1. atomic I(ads) layer on ZrSi₂(021) (Si-term., c < a < b), periodic surface cell of 0.92 square nanometres: rev-vdW-DF2 (remark: not checked against measurements; the surface itself rearranges; at best metastable in rev-vdW-DF2) adsorbate formation energy averaged over the layer, 7.6 nm⁻², with the chemical potential set by I2(g) -1.28 eV
2. gas-phase ion-pair formation e⁻ + AlMe(NiPr2) → AlMe⁺ + NiPr2⁻ + e⁻: r2SCAN-D4//ωB97X-D3(BJ) (remark: not checked against measurements) thermochemical onset at 0 K 9.32 eV
3. low-density non-crystalline InGaZnO₄ (mass density 5.24 g/cm³), O atom (bonded to 2 In, 1 Ga and 1 Zn; 3.90 Å from the defect) at interstitial H (charge -1; as a hydroxyl; nearest metals Ga at 2.3 Å, Zn at 2.6 Å, Ga at 2.7 Å, Ga at 3.0 Å and In at 3.6 Å): LAK on r2SCAN geometries (remark: such values missed their lab check; a learned potential made the glass; metals trap two of the electrons, and in HSE06 such forms are almost never as stable as charge +1) C_Q (e²qQ/h) of ¹⁷O -2.92 MHz
4. gaseous Sb(NMe2)3, name: tris(dimethylamido)antimony: ωB97M-V//ωB97X-D3(BJ) (remark: the ion is at best metastable) Sb 5p character of the excess-electron orbital in the relaxed anion 62 %, N 2p character of the excess-electron orbital in the relaxed anion 24 %, proportion of the added electron's orbital lying outside the occupied shells of the free atoms at the optimized anion geometry 5 %, r_rms of the extra electron's orbital in the relaxed anion 2.3 Å
5. aqueous half-reaction [SnF2(OH)4]²⁻ + 2 H⁺ + 2 e⁻ ⇌ [SnF2(OH)2]²⁻ + 2 H2O: DLPNO-CCSD(T)/CBS//B3LYP-D4 plus ωB97M-V/SMD solvation with no outer waters (remark: the same calculation in ωB97M-V/SMD missed its lab check; the method's mean absolute error on like measurements is 0.29 V) standard reduction potential E° versus the standard hydrogen electrode -0.16 V
6. *CH₃C(N)NCH(CH₂)CH₂ → *CH₃C(N)NCH(CH)CH₂ + *H on the Al/Co-terminated CoAl(110) facet: RPBE//rev-vdW-DF2 (remark: not checked against measurements) reaction energy at infinite separation of the adsorbed species -0.09 eV
7. Co single atom on a free-standing 1H-MoTe₂ monolayer with a single O-for-Te substitution in the top Te layer, relaxed adsorption geometry, approach from above, periodic sheet of 63 atoms: r2SCAN+rVV10 HOMO energy relative to the vacuum level on the atom's side -5.04 eV, E_LUMO vs. vacuum level on the side with the atom -4.14 eV
8. amorphous In-Zn-O with In:Zn = 1:2, Zn atom (neighbours O at 1.91, 2.00, 2.10 and 2.11 Å; H at 1.80 Å; nearest metal In at 3.05 Å; 1.8 Å from the defect) at interstitial H (charge 0; as H on metal; nearest metals Zn at 1.7 Å, Zn at 1.8 Å, Zn at 2.5 Å, Zn at 3.1 Å and In at 3.3 Å): LAK on r2SCAN geometries (remark: a learned potential made the glass; the structure isn't a minimum in HSE06; the isotropic part lacks core polarization; this form is never the stable one in HSE06) contact hyperfine coupling to the Zn-67 nucleus -35.2 MHz, principal ⁶⁷Zn hyperfine coupling constant of smallest magnitude -25.4 MHz, ⁶⁷Zn hyperfine coupling Ayy (intermediate-magnitude principal value) -31.4 MHz, ⁶⁷Zn HFC tensor principal value of greatest magnitude -48.7 MHz
9. the reaction Si2H6* → 2 SiH3* on Rh(111) precovered with 6.0 Cl per nm², 1.01 nm² cell: harmonic transition-state theory on r2SCAN+rVV10//rev-vdW-DF2 (remark: the same calculation in rev-vdW-DF2 missed its lab check on clean surfaces' barriers; it may split as it lands; the path may rise further; only an estimate, as no saddle converged; the slab's lower magnetic state isn't used; further bonds break past the saddle) base-10 logarithm of the forward reaction rate constant in s⁻¹ at 200 °C 11.9, base-10 logarithm of the forward reaction rate constant in s⁻¹ at 300 °C 12.0, base-10 logarithm of the forward reaction rate constant in s⁻¹ at 400 °C 12.0
10. Lu-doped wurtzite GaN with Lu on 16.7% of cation sites, single-domain (0001) epitaxial film, +3% biaxial strain, alloy modeled by one Ga₄₀Lu₈N₄₈ SQS: DFT-LDA (remark: the same calculation in r2SCAN+rVV10 missed its lab check) substrate-clamped piezoelectric constant d33,f in the out-of-plane direction 8.12 pm/V
11. tetragonal (P42/nmc) HfO2 with uncompensated vacancies on 1.56% of the O sites, clamped to the polar phase's (001) plane at -2% biaxial strain, in its own lowest orientation, Hf32O63 cell: HSE06 on r2SCAN+rVV10 geometries (remark: the same calculation in r2SCAN+rVV10 missed its lab check) relative energy with respect to the ferroelectric Pca2_1 film 57.8 meV per formula unit
12. reaction 1/2 [NiCl2]2(g) + 1/2 SiH2Cl2(g) → Ni(s) + 1/2 SiCl4(g) + HCl(g): rev-vdW-DF2 (remark: this method missed its lab check, putting depositions too far uphill) electronic energy change of the reaction, ΔE -1.67 eV, thermodynamic driving force as ΔG of reaction at 200 °C, each gas at 1 bar -1.74 eV, thermodynamic driving force as ΔG of reaction at 300 °C, each gas at 1 bar -1.75 eV, thermodynamic driving force as ΔG of reaction at 400 °C, each gas at 1 bar -1.77 eV